Calculations on Sr replacing K (Sr_K) (site 1 of 2) in KAuC₂N₂ (space group R3̄, #148) (1 in 6) with DFT (PBEsol) (remark: doubtful: it includes the strain energy of another functional's geometry) yield a substitution energy of -0.96 eV.
Calculations on B replacing C (B_C) in LiC (space group Immm, #71) (1 in 16) with DFT (PBEsol) yield a substitution energy of 2.47 eV.